{"compound": "ScP3O9", "space_group": "Cc", "method": "DFT-r2SCAN", "hole mass 13° off the a-axis [m₀]": 6.1, "hole effective mass at 13 degrees from the direction perpendicular to the ab plane [m₀]": 8.5, "hole effective mass along [010] [m₀]": 37}
{"compound": "Sr3Sn2S7", "space_group": "Pbam", "method": "DFT-r2SCAN", "a-axis hole mass mh,a [m₀]": 0.43, "c-axis hole effective mass [m₀]": 6.0, "hole effective mass along [010] [m₀]": 18}
{"compound": "RbNa2MnBr6", "space_group": "P1", "method": "r²SCAN+U+rVV10", "effective mass of holes at an angle of 21° to [01−1] [m₀]": 3.2, "effective mass of holes at an angle of 12° to [1−10] [m₀]": 7.9, "effective mass of holes at an angle of 7° to [111] [m₀]": 28}
{"compound": "VTa₂Ca₂O₈", "space_group": "C2/c, monoclinic", "method": "r²SCAN+U", "hole effective mass along [010] [m₀]": 8.8, "c-axis hole effective mass [m₀]": 26}
{"compound": "BaF₂", "space_group": "P-62m, hexagonal", "method": "DFT-r2SCAN", "effective mass of holes in the a–b plane [m₀]": 6.9, "c-axis hole effective mass [m₀]": 4.0}
{"compound": "Rb₂In₂Te₆O₁₆", "space_group": "P-1, triclinic", "method": "DFT-r2SCAN", "hole effective mass at 8° from the b axis [m₀]": 1.6, "hole effective mass at 16° from the normal to the bc plane [m₀]": 8.8, "hole effective mass at 16 degrees from the direction perpendicular to the ab plane [m₀]": 11}
{"compound": "Zn₂Tl₃F₇", "space_group": "I4/mmm, tetragonal", "method": "DFT-r2SCAN", "effective mass of holes in the a–b plane [m₀]": 1.4}
{"compound": "NpBi₂YO₈", "space_group": "Cmmm, orthorhombic", "method": "DFT-r2SCAN", "c-axis hole effective mass [m₀]": 0.88, "a-axis hole mass mh,a [m₀]": 1.7, "hole effective mass along [010] [m₀]": 2.7}
{"compound": "C₉H₁₀CoO₉", "space_group": "P-1, triclinic", "method": "r²SCAN+U+rVV10", "effective mass of holes at an angle of 2° to [1−10] [m₀]": 8.1}
{"compound": "LiBi2Cl7", "space_group": "P-1", "method": "r²SCAN+rVV10", "hole effective mass at 3° from the b axis [m₀]": 0.80, "hole effective mass at 3 degrees from the direction perpendicular to the ab plane [m₀]": 5.2, "hole mass 17° off the a-axis [m₀]": 12}
{"compound": "Ga₂RaPo₄", "space_group": "I422, tetragonal", "method": "r²SCAN+rVV10", "effective mass of holes in the a–b plane [m₀]": 0.92, "c-axis hole effective mass [m₀]": 0.13}
{"compound": "C₄H₄N₂OS", "space_group": "P2₁/c, monoclinic", "method": "r²SCAN+rVV10", "m* of holes at 11° from the c-axis [m₀]": 9.8, "hole effective mass along [010] [m₀]": 13, "hole effective mass at 11° from the normal to the bc plane [m₀]": 27}
{"compound": "Mg₂CaRb₃Br₉", "space_group": "P-3m1, trigonal", "method": "r²SCAN+rVV10", "effective mass of holes in the a–b plane [m₀]": 1.6, "c-axis hole effective mass [m₀]": 1.6}
{"compound": "C₂H₇BF₄N₄O", "space_group": "P2₁/c, monoclinic", "method": "r²SCAN+rVV10", "c-axis hole effective mass [m₀]": 9.7, "hole effective mass along [010] [m₀]": 45}
{"compound": "C₁₁H₁₁NO₄", "space_group": "P-1, triclinic", "method": "r²SCAN+rVV10", "a-axis hole mass mh,a [m₀]": 2.8, "hole effective mass at 3 degrees from the direction perpendicular to the ab plane [m₀]": 46}
{"compound": "C₈H₁₄N₂O₇", "space_group": "P-1, triclinic", "method": "r²SCAN+rVV10", "hole mass 5° off the a-axis [m₀]": 2.0, "effective hole mass at 5 degrees from the direction perpendicular to the a–c plane [m₀]": 8.4}
{"compound": "ZnBa₂F₆", "space_group": "P2₁/c, monoclinic", "method": "DFT-r2SCAN", "hole effective mass along [010] [m₀]": 28, "m* of holes at 12° from the c-axis [m₀]": 31}
{"compound": "InAcLi₂O₄", "space_group": "I-42m, tetragonal", "method": "DFT-r2SCAN", "effective mass of holes in the a–b plane [m₀]": 3.7, "c-axis hole effective mass [m₀]": 4.1}
{"compound": "ZnCd₂Se₂S", "space_group": "Cmc2₁, orthorhombic", "method": "r²SCAN+rVV10", "a-axis hole mass mh,a [m₀]": 0.57, "hole effective mass along [010] [m₀]": 1.0, "c-axis hole effective mass [m₀]": 1.5}
{"compound": "Sc₃SeI₄Cl₃", "space_group": "P3m1, trigonal", "method": "r²SCAN+rVV10", "effective mass of holes in the a–b plane [m₀]": 1.0, "c-axis hole effective mass [m₀]": 5.9}
{"compound": "C₁₄H₂₄N₆Rb₂", "space_group": "P-1, triclinic", "method": "r²SCAN+rVV10", "hole effective mass at 12 degrees from the direction perpendicular to the ab plane [m₀]": 1.1, "hole mass 8° off the a-axis [m₀]": 3.3}
{"compound": "TaInO₄", "space_group": "Pnc2, orthorhombic", "method": "DFT-r2SCAN", "c-axis hole effective mass [m₀]": 1.1, "a-axis hole mass mh,a [m₀]": 3.1, "hole effective mass along [010] [m₀]": 8.9}
{"compound": "Cs2LiRuH6", "space_group": "P-3m1", "method": "DFT-r2SCAN", "effective mass of holes in the a–b plane [m₀]": 18, "c-axis hole effective mass [m₀]": 13}
{"compound": "VSrO₃", "space_group": "P2₁/m, monoclinic", "method": "r²SCAN+U", "hole effective mass along [010] [m₀]": 0.56, "hole effective mass at 8° from the normal to the bc plane [m₀]": 6.4, "m* of holes at 8° from the c-axis [m₀]": 30}
{"compound": "PaIn₃Sr₂Se₆", "space_group": "C2/m, monoclinic", "method": "r²SCAN+rVV10", "hole effective mass at 9 degrees from the direction perpendicular to the ab plane [m₀]": 0.37, "hole mass 9° off the a-axis [m₀]": 0.93, "hole effective mass along [010] [m₀]": 1.0}
{"compound": "CsCO", "space_group": "I4/mmm, tetragonal", "method": "DFT-r2SCAN", "effective mass of holes in the a–b plane [m₀]": 4.0, "c-axis hole effective mass [m₀]": 6.5}
{"compound": "Pa₂CaS₆", "space_group": "P-31m, trigonal", "method": "r²SCAN+rVV10", "effective mass of holes in the a–b plane [m₀]": 3.9, "c-axis hole effective mass [m₀]": 0.89}
{"compound": "Pr₆Si₄S₁₇", "space_group": "P-1, triclinic", "method": "DFT-r2SCAN", "hole mass 8° off the a-axis [m₀]": 5.3, "hole effective mass at 9 degrees from the direction perpendicular to the ab plane [m₀]": 12, "hole effective mass at 5° from the b axis [m₀]": 17}
{"compound": "HoTbRb₂Te₄", "space_group": "P2/m, monoclinic", "method": "r²SCAN+rVV10", "hole effective mass along [010] [m₀]": 0.37, "a-axis hole mass mh,a [m₀]": 0.37, "effective hole mass along the ab-plane normal [m₀]": 2.5}
{"compound": "Fr3K2H5", "space_group": "C2/m", "method": "r²SCAN+rVV10", "m* of holes at 4° from the c-axis [m₀]": 0.47, "hole effective mass along [010] [m₀]": 0.99, "hole effective mass at 4° from the normal to the bc plane [m₀]": 1.4}
{"compound": "PbMoP2O8", "space_group": "C2/c", "method": "r²SCAN+U", "hole effective mass at 15° from the normal to the bc plane [m₀]": 2.6}
{"compound": "Np₂RbF₁₁", "space_group": "Ibam, orthorhombic", "method": "DFT-r2SCAN", "a-axis hole mass mh,a [m₀]": 6.5}